When LiTiCoGe (space group F-43m) is calculated with r2SCAN shifted to the HSE06 gap, the optical absorption coefficient for vertical transitions at a wavelength of 589 nm is 0.00 per μm and the ideal solar cell efficiency η (thickness L = 0.5 μm, direct absorption) is 11.6 %. We ran r2SCAN shifted to the HSE06 gap on Al1 Hf1 Ir1 V1 (space group F4̄3m) and found that its optical absorption coefficient for vertical transitions at a wavelength of 589 nm is 3.3 per μm and its ideal solar cell efficiency η (thickness L = 0.5 μm, direct absorption) is 17.3 %. When Ag8 S1 Se6 (space group Pm3̄) is calculated with r2SCAN+rVV10 shifted to the HSE06 gap, the optical absorption coefficient for vertical transitions at a wavelength of 589 nm is 12 per μm and the ideal solar cell efficiency η (thickness L = 0.5 μm, direct absorption) is 25.9 %. We ran r2SCAN shifted to the HSE06 gap on Cr4 Ga1 Ni1 S8 (space group F4̄3m) and found that its optical absorption coefficient for vertical transitions at a wavelength of 589 nm is 21 per μm and its ideal solar cell efficiency η (thickness L = 0.5 μm, direct absorption) is 29.3 %. We ran r2SCAN shifted to the HSE06 gap on half-Heusler YAuSn (space group F-43m) and found that its optical absorption coefficient for vertical transitions at a wavelength of 589 nm is 52 per μm and its ideal solar cell efficiency η (thickness L = 0.5 μm, direct absorption) is 0.3 %. We ran r2SCAN+rVV10 shifted to the HSE06 gap on Br6 Fr2 Sb1 Tl1 (space group Fm3̄m) and found that its optical absorption coefficient for vertical transitions at a wavelength of 589 nm is 7.8 per μm and its ideal solar cell efficiency η (thickness L = 0.5 μm, direct absorption) is 32.0 %. We ran r2SCAN shifted to the HSE06 gap on Ni1 Si64 (space group P4̄3m) and found that its optical absorption coefficient for vertical transitions at a wavelength of 589 nm is 2.3 per μm and its ideal solar cell efficiency η (thickness L = 0.5 μm, direct absorption) is 14.8 %. We ran r2SCAN shifted to the HSE06 gap + SOC on FrYbCl3 (space group Pm-3m) and found that its optical absorption coefficient for vertical transitions at a wavelength of 589 nm is 0.00 per μm and its ideal solar cell efficiency η (thickness L = 0.5 μm, direct absorption) is 9.1 %.